Simulation summary

1. SmCrTeO$_6$ in #163, (10$\bar{1}$2) face: HSE06, as a correction to r²SCAN+U+rVV10 (remark: 4f levels left out) ionization potential from the HSE06 hybrid functional 7.55 eV, HSE06 electron affinity of the most stable surface 3.06 eV
2. Zn4TeSe3 in I-42m, (110) surface, against: ZnSe: HSE06, as a correction to r²SCAN+rVV10 ionization potential from the HSE06 hybrid functional 6.08 eV, depth of the HSE06 conduction band minimum below the vacuum level 3.79 eV